Relaxed structures from a DFT study of interstitial O near the interface of amorphous HfO2 on amorphous SiO2

They can include metastable forms and reference structures, such as a clean host or a free molecule. Learned potentials proposed many of the starting structures, and made any amorphous part.

A periodic cell (Hf40O151Si35, charge -1, net moment 1 μB), relaxed in r2SCAN:
226
Lattice="11 0 0 0 11 0 0 0 24.3671" pbc="T T T"
Si 8.008 2.338 0.15
Hf 8.003 7.322 0.17
Hf 3.262 10.726 0.248
O 0.765 8.575 0.453
O 1.103 3.261 0.561
O 7.029 1.247 0.898
Hf 4.328 7.598 0.884
O 9.28 2.774 1.091
Hf 10.479 4.635 1.203
O 6.233 8.019 1.207
Hf 10.746 10.154 1.234
O 1.522 0.151 1.27
O 9.044 8.664 1.414
O 8.621 5.786 1.483
Hf 7.255 10.105 1.525
O 3.959 0.891 1.853
O 3.443 9.279 1.86
O 9.079 0.113 1.983
Hf 2.142 2.047 2.036
O 0.578 5.864 2.327
O 5.794 4.274 2.378
O 3.485 6.701 2.465
Hf 5.528 2.224 2.607
O 3.663 3.308 2.617
O 5.844 10.78 2.922
O 0.223 1.541 2.968
O 0.224 9.041 2.951
Hf 9.197 1.848 3.135
O 7.467 2.804 3.182
Hf 7.647 4.873 3.196
O 9.718 4.149 3.251
Hf 1.68 7.578 3.272
O 7.561 9.113 3.325
O 1.216 3.329 3.4
Hf 9.343 8.235 3.47
Hf 3.763 10.5 3.49
Hf 4.266 5.122 3.562
O 6.094 6.055 3.828
O 2.492 0.969 3.93
O 8.243 0.504 4.39
Hf 0.29 5.001 4.362
O 8.474 6.652 4.413
O 5.258 1.773 4.524
O 2.207 5.904 4.524
O 0.008 7.11 4.513
O 2.796 8.764 4.469
Hf 6.677 10.128 4.837
Hf 1.112 1.946 5.053
O 9.976 2.315 5.21
O 4.686 10.257 5.238
O 4.065 4.008 5.321
O 7.52 4.441 5.441
O 9.328 9.081 5.357
O 4.455 6.415 5.62
O 6.174 8.283 5.567
O 0.293 0.15 5.744
O 1.35 3.882 5.761
Hf 6.543 6.329 5.774
Hf 9.209 0.331 6.127
O 10.164 5.246 6.097
Hf 4.129 8.448 6.152
Hf 4.488 2.258 6.303
Hf 9.839 7.287 6.253
Hf 8.966 3.627 6.538
Hf 2.822 5.223 6.496
O 2.485 1.669 6.608
O 7.29 10.676 6.712
O 8.08 6.822 7.135
O 8.389 1.829 7.198
O 0.489 8.03 7.172
Hf 0.821 10.061 7.297
O 2.782 9.759 7.361
O 3.194 7.055 7.503
O 4.89 0.612 7.551
O 5.963 2.913 7.589
O 9.797 10.304 7.816
O 3.462 3.721 7.905
O 5.089 8.802 7.942
O 0.048 3.029 7.989
O 1.292 5.506 8.005
O 5.844 5.792 8.108
Hf 6.767 0.988 8.239
Hf 1.873 2.273 8.479
O 8.797 4.247 8.474
O 0.907 0.484 8.723
Hf 1.694 7.394 8.809
Hf 7.811 6.047 9.001
Hf 4.023 10.365 8.957
Hf 5.123 4.028 9.218
Hf 10.848 4.623 9.172
O 9.82 6.499 9.245
Hf 4.897 7.393 9.337
O 3.346 1.306 9.518
O 0.438 8.954 9.605
O 6.1 10.482 9.621
O 8.447 1.122 9.681
O 3.18 8.518 9.69
O 6.938 7.623 9.824
Hf 10.105 10.82 9.771
O 3.785 5.811 9.932
O 5.977 2.223 10.053
O 6.883 4.637 10.217
O 1.41 3.551 10.262
O 1.08 6.267 10.501
Hf 7.991 2.924 10.576
O 9.071 9.277 10.677
O 9.858 3.715 10.87
Hf 10.419 7.675 10.879
O 4.009 3.662 11.011
Hf 7.058 9.372 10.992
O 10.841 0.904 11.201
O 5.124 8.345 11.301
O 3.897 10.608 11.278
Hf 4.218 1.692 11.385
Hf 2.602 5.08 11.44
Hf 0.292 2.646 11.869
O 8.955 6.633 11.862
Si 4.172 9.316 12.203
O 7.346 10.881 12.207
O 2.387 1.903 12.337
O 7.867 2.439 12.444
O 0.354 7.87 12.576
O 5.441 1.581 12.918
O 1.042 4.377 12.966
O 3.489 5.922 13.009
O 7.249 8.2 12.974
O 2.904 8.71 13.003
Si 7.004 1.2 13.059
Si 8.379 7.037 13.291
O 5.195 9.738 13.43
Si 1.848 1.446 13.828
O 0.337 1.975 13.778
O 1.923 10.869 13.994
O 7.693 5.83 14.115
Si 0.046 7.598 14.123
Si 6.163 8.671 14.147
O 9.659 4.165 14.264
O 9.437 7.767 14.289
Si 0.257 4.567 14.418
Si 4.325 6.043 14.374
O 5.368 7.307 14.437
Si 2.269 9.362 14.359
O 7.428 0.94 14.601
O 5.064 4.606 14.6
O 0.434 6.147 14.678
O 2.818 2.145 14.896
O 0.939 8.663 14.936
Si 8.4 4.762 15.117
O 7.057 9.386 15.293
O 3.359 9.312 15.55
O 7.23 3.799 15.73
Si 7.681 10.851 15.742
O 0.723 3.892 15.813
O 3.478 6.283 15.757
Si 5.614 3.894 15.954
O 9.243 10.898 16.203
O 4.97 2.432 16.267
Si 3.416 1.989 16.384
O 9.096 5.497 16.376
O 0.341 1.429 16.825
O 3.114 0.512 16.938
Si 3.368 9.933 17.036
O 6.893 0.258 17.086
Si 0.92 2.946 17.101
O 5.079 4.797 17.213
Si 4.22 6.187 17.203
Si 10.041 0.639 17.415
O 2.523 2.93 17.36
O 5.351 7.318 17.45
O 4.808 9.806 17.666
Si 8.947 5.707 17.961
O 2.385 9.078 17.991
O 9.181 1.782 18.208
Si 6.188 10.351 18.198
O 7.65 6.544 18.281
O 3.118 6.476 18.355
O 0.184 3.456 18.457
O 10.232 6.506 18.498
Si 6.451 7.501 18.623
O 7.022 9.016 18.582
O 10.402 10.543 18.553
O 8.722 4.299 18.708
Si 9.707 3.08 19.036
Si 2.606 7.866 19.057
O 5.958 0.244 19.503
O 1.218 7.564 19.755
Si 10.672 7.193 19.888
O 5.885 7.088 20.083
Si 9.905 10.179 20.06
O 3.646 8.372 20.208
O 9.871 8.572 20.192
O 8.43 10.754 20.369
O 9.686 2.859 20.649
Si 7.029 0.491 20.672
O 7.221 2.076 20.778
O 10.415 6.142 21.099
Si 4.713 7.537 21.111
O 10.926 10.878 21.107
Si 8.371 2.847 21.609
O 3.907 6.262 21.697
O 7.793 4.316 21.94
O 6.369 10.945 22.024
O 5.414 8.479 22.247
O 1.009 7.462 22.532
Si 0.407 0.293 22.59
O 0.943 1.841 22.588
O 5.178 4.21 22.645
Si 10.61 6.567 22.665
O 2.562 4.086 22.786
Si 3.848 5.119 22.872
O 1.711 10.245 22.914
O 8.597 2.036 23.01
Si 6.13 9.723 23.023
Si 6.68 4.613 23.101
O 9.384 7.469 23.146
Si 1.887 2.799 23.53
O 6.761 6.147 23.516
Si 1.593 8.62 23.463
O 10.707 5.34 23.722
O 3.174 8.585 23.815
O 7.487 9.351 23.823
O 10.39 10.928 23.759
O 2.992 1.776 24.148
O 5.205 10.27 24.245
O 7.064 3.646 24.347
O 3.904 5.913 24.266

A periodic cell (Hf40O151Si35, charge -1, net moment 1 μB), relaxed in r2SCAN:
226
Lattice="11 0 0 0 11 0 0 0 24.3671" pbc="T T T"
O 7.154 3.725 0.057
Si 8.045 2.363 0.172
Hf 7.994 7.38 0.175
Hf 3.268 10.846 0.25
O 1.061 3.343 0.476
O 0.804 8.712 0.546
O 7.007 1.298 0.881
Hf 4.303 7.678 0.903
O 9.35 2.772 1.094
Hf 10.45 4.662 1.177
O 6.216 8.081 1.183
O 1.557 0.307 1.332
O 9.016 8.714 1.438
Hf 10.803 10.294 1.421
O 8.597 5.844 1.492
Hf 7.299 10.129 1.511
O 3.515 9.445 1.828
O 9.016 0.204 1.922
O 4.012 1.115 1.862
Hf 2.211 2.276 1.964
O 0.637 5.734 2.341
O 3.444 6.832 2.497
Hf 5.775 2.041 2.649
O 5.618 4.037 2.552
O 3.076 3.832 2.653
O 5.835 10.803 2.884
O 0.167 8.954 2.992
Hf 9.415 1.91 3.15
O 0.538 2.743 3.147
O 7.593 2.735 3.152
Hf 7.58 4.822 3.163
O 9.611 4.242 3.261
Hf 1.627 7.547 3.334
O 0.012 0.543 3.411
O 7.543 9.155 3.35
Hf 9.278 8.196 3.475
Hf 3.73 10.592 3.476
Hf 4.187 5.197 3.599
O 6.078 6.1 3.664
O 2.541 1.148 3.879
Hf 0.29 4.864 4.301
O 8.266 0.51 4.401
O 8.378 6.644 4.429
O 2.743 8.82 4.434
O 10.917 6.977 4.464
O 5.352 1.685 4.577
O 2.164 5.929 4.599
Hf 6.641 10.207 4.829
Hf 1.08 1.771 5.075
O 9.965 2.299 5.238
O 4.628 10.27 5.213
O 4.102 3.994 5.324
O 7.438 4.414 5.35
O 9.366 9.01 5.379
O 1.415 3.745 5.54
O 4.461 6.421 5.547
O 6.137 8.331 5.526
Hf 6.561 6.391 5.628
O 0.302 0.1 5.962
O 10.164 5.134 6.044
Hf 9.213 0.27 6.135
Hf 4.094 8.456 6.122
Hf 9.849 7.192 6.237
Hf 4.484 2.236 6.306
Hf 8.869 3.594 6.485
Hf 2.825 5.176 6.474
O 2.496 1.62 6.623
O 7.28 10.64 6.711
O 8.054 6.735 7.083
O 8.385 1.786 7.191
O 0.501 7.909 7.162
O 2.753 9.736 7.369
O 4.894 0.585 7.547
O 3.201 7.001 7.461
Hf 0.764 9.929 7.479
O 5.973 2.889 7.586
O 3.459 3.672 7.899
O 5.072 8.765 7.916
O 9.727 10.257 7.89
O 0.072 2.966 7.962
O 1.3 5.412 7.959
O 5.799 5.755 8.148
Hf 6.766 0.958 8.235
O 8.781 4.199 8.434
Hf 1.866 2.198 8.485
O 0.878 0.436 8.845
Hf 1.735 7.278 8.817
Hf 4.024 10.329 8.949
Hf 7.791 6.003 8.963
Hf 10.835 4.553 9.138
Hf 5.106 3.999 9.201
O 9.803 6.443 9.204
Hf 4.899 7.359 9.318
O 3.362 1.264 9.52
O 0.461 8.86 9.545
O 6.109 10.439 9.605
O 8.431 1.126 9.689
O 3.183 8.481 9.673
O 6.946 7.596 9.793
Hf 10.035 10.846 9.823
O 3.702 5.817 9.91
O 5.969 2.198 10.052
O 6.876 4.618 10.216
O 1.399 3.489 10.256
O 1.041 6.178 10.477
Hf 7.971 2.922 10.587
O 9.079 9.238 10.68
O 9.854 3.682 10.848
Hf 10.412 7.621 10.838
O 4.011 3.647 11.001
Hf 7.057 9.329 10.983
O 10.762 0.865 11.306
O 5.131 8.31 11.294
O 3.912 10.579 11.273
Hf 4.224 1.668 11.378
Hf 2.587 5.037 11.443
O 8.955 6.596 11.848
Hf 0.284 2.62 11.876
Si 4.188 9.291 12.199
O 7.355 10.864 12.169
O 2.388 1.891 12.329
O 7.856 2.432 12.45
O 0.373 7.828 12.526
O 5.444 1.542 12.915
Si 7.012 1.169 13.044
O 1.034 4.36 12.957
O 3.486 5.892 13.006
O 7.259 8.178 12.965
O 2.919 8.696 13.004
Si 8.393 7.018 13.277
O 5.215 9.715 13.422
Si 1.868 1.449 13.833
O 0.358 1.979 13.8
O 1.964 10.873 14.001
O 7.708 5.827 14.125
Si 0.065 7.586 14.079
Si 6.178 8.646 14.144
O 9.664 4.154 14.273
O 9.459 7.763 14.251
Si 0.262 4.558 14.416
Si 4.325 6.025 14.369
O 5.372 7.287 14.424
Si 2.288 9.358 14.355
O 7.469 0.899 14.574
O 5.072 4.594 14.605
O 0.446 6.142 14.657
O 2.84 2.164 14.89
O 0.942 8.662 14.893
Si 8.412 4.76 15.13
O 7.075 9.358 15.291
O 3.363 9.296 15.56
O 7.24 3.802 15.746
Si 7.689 10.83 15.739
O 0.736 3.905 15.817
O 3.483 6.278 15.754
Si 5.622 3.898 15.968
O 4.973 2.441 16.289
O 9.235 10.881 16.257
Si 3.419 1.996 16.384
O 9.119 5.495 16.383
O 0.326 1.448 16.825
O 3.106 0.513 16.917
O 6.85 0.27 17.039
Si 3.357 9.936 17.039
Si 0.918 2.957 17.105
O 5.092 4.814 17.219
Si 4.229 6.202 17.2
Si 10.04 0.659 17.442
O 2.521 2.927 17.366
O 5.355 7.34 17.438
O 4.784 9.817 17.701
Si 8.957 5.73 17.964
O 2.37 9.085 17.993
O 9.168 1.808 18.217
Si 6.176 10.38 18.182
O 7.662 6.582 18.253
O 3.128 6.493 18.353
O 0.179 3.473 18.459
O 10.24 6.524 18.514
Si 6.462 7.537 18.604
O 7.028 9.054 18.555
O 10.447 10.607 18.606
O 8.72 4.331 18.724
Si 9.702 3.106 19.044
Si 2.614 7.879 19.062
O 5.968 0.298 19.471
O 1.233 7.572 19.773
Si 10.682 7.225 19.897
O 5.913 7.137 20.073
Si 9.913 10.215 20.094
O 3.657 8.388 20.206
O 9.881 8.606 20.185
O 8.428 10.788 20.349
Si 7.034 0.535 20.645
O 9.688 2.894 20.661
O 7.229 2.12 20.766
O 10.427 6.2 21.128
Si 4.743 7.577 21.109
O 10.882 10.886 21.203
Si 8.369 2.88 21.616
O 3.974 6.287 21.707
O 7.787 4.339 21.972
O 6.374 10.993 21.993
O 5.427 8.532 22.241
O 0.943 1.902 22.552
O 0.974 7.586 22.588
Si 0.393 0.357 22.662
O 2.568 4.168 22.75
O 5.191 4.221 22.745
Si 10.59 6.671 22.683
Si 3.874 5.17 22.9
O 8.588 2.064 23.019
Si 6.121 9.792 23.01
O 1.727 10.344 22.97
O 9.349 7.562 23.131
Si 6.701 4.646 23.154
Si 1.872 2.884 23.475
O 6.765 6.186 23.529
Si 1.585 8.723 23.531
O 10.677 5.447 23.743
O 3.175 8.657 23.829
O 7.473 9.421 23.823
O 10.439 0.028 23.888
O 2.988 1.899 24.141
O 5.181 10.386 24.189
O 3.907 5.98 24.288

A periodic cell (Hf40O151Si35), relaxed in r2SCAN:
226
Lattice="11 0 0 0 11 0 0 0 24.3671" pbc="T T T"
O 7.076 3.718 0.09
Hf 8.021 7.39 0.145
Si 8.022 2.389 0.196
Hf 3.276 10.799 0.282
O 1.206 3.362 0.536
O 0.846 8.775 0.554
O 7.028 1.281 0.927
Hf 4.314 7.628 0.932
O 9.333 2.812 1.098
Hf 10.588 4.68 1.123
O 6.229 8.047 1.223
O 1.593 0.423 1.319
O 9.037 8.735 1.401
Hf 10.847 10.389 1.361
O 8.692 5.85 1.469
Hf 7.291 10.112 1.487
O 9.039 0.201 1.935
O 4.027 0.916 1.875
O 3.418 9.346 1.885
Hf 2.451 2.335 2.018
O 0.571 5.993 2.248
O 4.366 3.37 2.423
O 3.421 6.759 2.511
Hf 5.74 1.919 2.709
O 5.828 10.768 2.924
O 0.416 2.104 2.985
O 7.45 2.973 3.021
O 0.184 9.109 2.991
Hf 9.24 1.904 3.15
O 2.033 4.005 3.114
O 9.84 4.16 3.223
Hf 7.88 4.979 3.186
Hf 1.62 7.662 3.261
O 7.564 9.159 3.308
O 0.074 0.714 3.358
Hf 9.331 8.263 3.415
Hf 3.704 10.528 3.52
Hf 3.878 5.025 3.613
O 5.963 5.455 3.597
O 2.61 1.189 3.923
Hf 0.429 4.995 4.268
O 8.317 6.651 4.302
O 8.169 0.58 4.372
O 10.893 7.086 4.422
O 2.724 8.844 4.472
O 5.395 1.665 4.646
O 2.155 6.074 4.681
Hf 6.653 10.102 4.85
Hf 1.104 1.778 5.13
O 9.984 2.247 5.196
O 4.663 10.197 5.23
O 3.932 3.9 5.326
O 9.287 9.06 5.333
O 7.648 4.405 5.426
O 6.122 8.172 5.417
O 4.456 6.307 5.541
O 1.312 3.767 5.625
Hf 6.506 6.204 5.615
O 0.295 0.085 5.931
O 10.219 5.242 6.014
Hf 9.194 0.27 6.109
Hf 4.098 8.368 6.114
Hf 9.837 7.243 6.227
Hf 4.462 2.197 6.338
Hf 9.08 3.585 6.552
Hf 2.765 5.145 6.556
O 2.455 1.604 6.673
O 7.274 10.622 6.701
O 8.025 6.744 7.018
O 8.377 1.794 7.162
O 0.468 7.937 7.162
O 2.738 9.708 7.385
O 4.889 0.555 7.54
O 3.182 6.985 7.459
Hf 0.763 9.957 7.487
O 5.926 2.879 7.589
O 3.422 3.67 7.931
O 5.072 8.734 7.877
O 9.711 10.28 7.865
O 0.024 3.026 7.953
O 1.278 5.433 8.009
O 5.799 5.746 8.075
Hf 6.765 0.969 8.227
Hf 1.826 2.217 8.541
O 8.79 4.213 8.476
O 0.822 0.476 8.84
Hf 1.718 7.314 8.824
Hf 7.779 6.017 8.906
Hf 4.033 10.314 8.942
Hf 5.093 3.998 9.219
Hf 10.811 4.592 9.209
O 9.785 6.47 9.216
Hf 4.905 7.344 9.313
O 3.336 1.245 9.505
O 0.461 8.889 9.541
O 6.112 10.427 9.586
O 8.413 1.165 9.671
O 3.197 8.461 9.671
O 6.946 7.589 9.778
Hf 9.995 10.871 9.816
O 3.74 5.791 9.911
O 5.953 2.202 10.05
O 6.851 4.644 10.188
O 1.369 3.49 10.27
O 1.043 6.207 10.495
Hf 7.95 2.952 10.592
O 9.062 9.249 10.663
O 9.836 3.699 10.888
Hf 10.405 7.654 10.86
O 3.984 3.629 11.003
Hf 7.045 9.324 10.993
O 10.733 0.876 11.297
O 5.134 8.296 11.286
O 3.91 10.56 11.253
Hf 4.198 1.65 11.381
Hf 2.588 5.039 11.459
Hf 0.259 2.614 11.917
O 8.984 6.619 11.886
O 7.355 10.885 12.14
Si 4.192 9.279 12.194
O 2.364 1.876 12.324
O 7.825 2.451 12.449
O 0.363 7.904 12.538
O 5.423 1.532 12.903
Si 6.994 1.174 13.035
O 1.05 4.354 12.967
O 3.496 5.897 12.995
O 7.274 8.194 12.977
O 2.936 8.685 13.014
Si 8.412 7.043 13.312
O 5.232 9.722 13.396
Si 1.872 1.443 13.844
O 0.352 1.949 13.817
O 2.008 10.872 14.009
Si 0.076 7.626 14.093
Si 6.181 8.658 14.149
O 7.727 5.851 14.156
O 9.675 4.163 14.259
O 9.471 7.799 14.286
Si 0.269 4.582 14.421
Si 4.333 6.033 14.364
O 5.374 7.297 14.413
Si 2.325 9.357 14.373
O 7.442 0.901 14.565
O 5.083 4.605 14.595
O 0.454 6.165 14.63
O 2.838 2.192 14.88
O 0.977 8.671 14.919
Si 8.426 4.758 15.136
O 7.061 9.373 15.304
O 3.414 9.299 15.565
O 7.245 3.806 15.742
O 3.478 6.285 15.738
Si 7.671 10.85 15.746
O 0.739 3.926 15.82
Si 5.628 3.913 15.964
O 4.972 2.46 16.284
O 9.217 10.923 16.257
Si 3.418 2.015 16.377
O 9.154 5.458 16.396
O 0.315 1.473 16.837
O 3.104 0.525 16.887
O 6.833 0.288 17.048
Si 3.37 9.954 17.042
Si 0.917 2.979 17.112
O 5.098 4.84 17.207
Si 4.219 6.218 17.188
Si 10.021 0.691 17.448
O 2.52 2.939 17.365
O 5.325 7.376 17.43
O 4.769 9.857 17.764
Si 8.952 5.747 17.965
O 2.364 9.097 17.971
O 9.163 1.844 18.236
O 7.631 6.58 18.188
Si 6.181 10.399 18.207
O 3.112 6.5 18.338
O 0.183 3.5 18.469
O 10.212 6.591 18.495
Si 6.453 7.548 18.581
O 7.032 9.063 18.555
O 10.41 10.622 18.604
O 8.737 4.374 18.779
Si 2.611 7.894 19.04
Si 9.711 3.134 19.068
O 6 0.307 19.506
O 1.233 7.605 19.763
Si 10.682 7.262 19.879
O 5.915 7.137 20.056
Si 9.921 10.244 20.107
O 3.657 8.395 20.187
O 9.892 8.636 20.224
O 8.447 10.81 20.431
Si 7.044 0.556 20.693
O 9.703 2.898 20.685
O 7.232 2.144 20.805
O 10.454 6.206 21.092
Si 4.743 7.587 21.084
O 10.941 10.925 21.171
Si 8.387 2.891 21.643
O 3.969 6.315 21.717
O 6.362 0.023 22.043
O 7.836 4.359 22.023
O 5.426 8.547 22.217
Si 0.451 0.362 22.634
O 1.03 1.895 22.597
Si 10.636 6.636 22.646
O 1.011 7.561 22.608
O 5.218 4.241 22.688
O 2.609 4.158 22.751
Si 3.9 5.174 22.882
Si 6.117 9.782 23.013
O 1.764 10.325 22.959
O 8.573 2.076 23.052
O 9.399 7.509 23.138
Si 6.707 4.65 23.162
Si 1.976 2.865 23.508
Si 1.617 8.711 23.528
O 6.769 6.188 23.558
O 10.748 5.383 23.673
O 10.463 0.043 23.839
O 7.48 9.384 23.806
O 3.203 8.624 23.851
O 3.116 1.904 24.172
O 3.939 5.94 24.302
O 5.217 10.324 24.26

A periodic cell (Hf40O151Si35, charge +1, net moment 1 μB), relaxed in r2SCAN:
226
Lattice="11 0 0 0 11 0 0 0 24.3671" pbc="T T T"
O 7.059 3.72 0.094
Hf 8.011 7.391 0.135
Si 8.003 2.39 0.187
Hf 3.263 10.771 0.262
O 0.832 8.759 0.545
O 1.219 3.37 0.584
O 7.008 1.285 0.924
Hf 4.31 7.616 0.916
O 9.314 2.817 1.096
Hf 10.543 4.668 1.108
O 6.217 8.043 1.226
O 1.584 0.397 1.317
Hf 10.819 10.365 1.346
O 9.034 8.738 1.395
O 8.691 5.85 1.483
Hf 7.271 10.113 1.474
O 9.015 0.199 1.928
O 4.016 0.903 1.866
O 3.405 9.326 1.888
Hf 2.421 2.263 2.012
O 0.577 5.938 2.269
O 4.281 3.383 2.442
O 3.41 6.737 2.503
Hf 5.705 1.939 2.692
O 5.831 10.785 2.93
O 0.384 2.05 2.968
O 7.426 2.969 3.027
O 0.18 9.093 2.981
Hf 9.211 1.887 3.15
O 9.815 4.138 3.238
Hf 7.87 4.976 3.202
O 0.045 0.665 3.349
O 1.943 3.928 3.289
Hf 1.64 7.682 3.27
O 7.549 9.148 3.294
Hf 9.316 8.262 3.408
Hf 3.731 10.512 3.51
O 5.953 5.449 3.626
Hf 3.918 5.065 3.654
O 2.585 1.133 3.9
Hf 0.358 5.056 4.25
O 8.328 6.645 4.307
O 8.162 0.572 4.383
O 10.899 7.117 4.426
O 2.743 8.84 4.477
O 5.342 1.696 4.621
O 2.152 6.074 4.691
Hf 6.67 10.087 4.854
Hf 1.078 1.69 5.097
O 9.991 2.22 5.198
O 4.683 10.201 5.232
O 3.914 3.918 5.342
O 9.259 9.061 5.331
O 7.665 4.412 5.435
O 6.138 8.163 5.44
O 1.31 3.748 5.54
O 4.458 6.322 5.544
Hf 6.524 6.198 5.68
O 0.291 0.03 5.918
O 10.24 5.25 6.015
Hf 9.188 0.255 6.124
Hf 4.121 8.395 6.134
Hf 9.853 7.271 6.237
Hf 4.454 2.204 6.342
O 2.438 1.617 6.644
Hf 9.099 3.572 6.56
Hf 2.81 5.205 6.572
O 7.271 10.627 6.708
O 8.054 6.763 7.029
O 8.388 1.795 7.17
O 0.49 7.951 7.159
O 2.748 9.72 7.397
O 4.886 0.568 7.541
O 3.229 7.004 7.489
Hf 0.773 9.965 7.522
O 5.928 2.89 7.578
O 0.064 3.086 7.846
O 3.426 3.68 7.921
O 5.092 8.758 7.888
O 9.713 10.27 7.874
O 1.297 5.46 7.975
O 5.834 5.761 8.029
Hf 6.761 0.984 8.233
Hf 1.84 2.228 8.534
O 8.814 4.225 8.468
O 0.79 0.523 8.833
Hf 1.734 7.33 8.835
Hf 7.801 6.034 8.918
Hf 4.052 10.324 8.96
Hf 5.102 4.004 9.218
Hf 10.827 4.612 9.191
O 9.812 6.485 9.199
Hf 4.918 7.354 9.314
O 3.334 1.252 9.497
O 0.483 8.902 9.54
O 6.123 10.449 9.594
O 8.415 1.191 9.672
O 3.211 8.469 9.678
O 6.958 7.604 9.771
Hf 9.978 10.894 9.828
O 3.768 5.79 9.902
O 5.957 2.219 10.041
O 1.364 3.489 10.235
O 6.854 4.662 10.175
O 1.056 6.203 10.474
Hf 7.953 2.969 10.602
O 9.07 9.257 10.664
O 9.847 3.707 10.861
Hf 10.411 7.666 10.86
O 3.983 3.632 10.993
Hf 7.052 9.335 11.011
O 3.917 10.567 11.247
O 10.736 0.878 11.306
O 5.143 8.304 11.275
Hf 4.194 1.656 11.389
Hf 2.601 5.046 11.467
Hf 0.263 2.623 11.915
O 8.98 6.625 11.857
O 7.382 10.905 12.133
Si 4.2 9.284 12.19
O 2.362 1.889 12.317
O 7.83 2.469 12.455
O 0.382 7.883 12.527
O 5.434 1.538 12.891
Si 7.006 1.184 13.04
O 1.062 4.363 12.952
O 3.512 5.908 12.983
O 7.283 8.199 12.969
O 2.944 8.693 13.006
Si 8.417 7.038 13.295
O 5.253 9.728 13.378
Si 1.872 1.45 13.843
O 0.355 1.966 13.81
O 2.001 10.877 13.984
O 7.731 5.845 14.132
Si 0.088 7.619 14.087
Si 6.192 8.663 14.149
O 9.686 4.173 14.242
O 9.482 7.788 14.262
Si 0.281 4.582 14.418
Si 4.344 6.039 14.362
O 5.383 7.305 14.408
Si 2.326 9.367 14.363
O 7.444 0.907 14.567
O 5.088 4.609 14.585
O 0.476 6.165 14.628
O 2.845 2.192 14.873
O 0.978 8.679 14.904
Si 8.432 4.759 15.124
O 7.074 9.38 15.298
O 3.417 9.314 15.55
O 7.251 3.808 15.729
O 3.481 6.291 15.728
Si 7.683 10.855 15.749
O 0.744 3.923 15.814
Si 5.633 3.915 15.956
O 9.232 10.93 16.247
O 4.979 2.46 16.272
Si 3.424 2.019 16.374
O 9.157 5.463 16.382
O 0.325 1.476 16.837
O 3.1 0.53 16.883
Si 3.373 9.959 17.033
O 6.854 0.287 17.057
Si 0.925 2.983 17.113
O 5.098 4.842 17.196
Si 4.212 6.215 17.184
Si 10.029 0.696 17.445
O 2.529 2.948 17.358
O 5.311 7.378 17.438
O 4.778 9.865 17.739
Si 8.949 5.753 17.951
O 2.37 9.095 17.957
O 9.169 1.849 18.232
O 7.619 6.574 18.168
Si 6.185 10.397 18.205
O 3.097 6.49 18.328
O 0.189 3.506 18.468
O 10.2 6.609 18.485
Si 6.447 7.544 18.58
O 7.027 9.058 18.563
O 10.407 10.624 18.604
O 8.743 4.382 18.77
Si 2.606 7.89 19.027
Si 9.714 3.141 19.061
O 5.992 0.304 19.506
O 1.227 7.614 19.757
Si 10.676 7.27 19.869
O 5.917 7.127 20.06
Si 9.915 10.249 20.104
O 3.656 8.387 20.174
O 9.89 8.642 20.234
O 8.442 10.818 20.433
Si 7.035 0.557 20.69
O 9.695 2.904 20.681
O 7.218 2.145 20.808
O 10.447 6.203 21.079
Si 4.737 7.578 21.074
O 10.935 10.937 21.171
Si 8.379 2.894 21.635
O 3.958 6.311 21.714
O 6.354 0.02 22.043
O 7.83 4.361 22.027
O 5.41 8.537 22.22
Si 0.435 0.366 22.634
O 1.005 1.903 22.633
Si 10.633 6.618 22.632
O 1.011 7.539 22.604
O 5.207 4.236 22.685
O 2.595 4.155 22.767
Si 3.89 5.17 22.874
Si 6.106 9.775 23.003
O 1.75 10.322 22.962
O 8.564 2.079 23.05
O 9.401 7.49 23.146
Si 6.695 4.648 23.158
Si 1.965 2.869 23.529
Si 1.603 8.7 23.518
O 6.757 6.185 23.567
O 10.741 5.362 23.665
O 10.447 0.034 23.838
O 3.191 8.624 23.849
O 7.468 9.374 23.802
O 3.094 1.894 24.195
O 3.93 5.934 24.298
O 5.211 10.314 24.263
